First-principles data

Task: estimate the PBE result for GdTaP2Cl2 [R-3m].
Answer: net magnetic moment μ 1.16 μ_B/atom

Q: What does PBE give for ordered Sn0.2Si0.8C [I-4m2]?
A: The Debye temperature Θ_D from the average sound velocity is 880.1 K.

Q: What does HSE06@PBE give for InBN2 [P3m1]?
A: The calculated VBM–CBM gap is 1.92 eV.

Q: What does r2SCAN give for Ti4Pt3NiGe4 [R3m] (under biaxial strain of -1.5% in the (0001) plane)?
A: The out-of-plane strain ε_⊥ for the (0001) orientation is 1.161 %.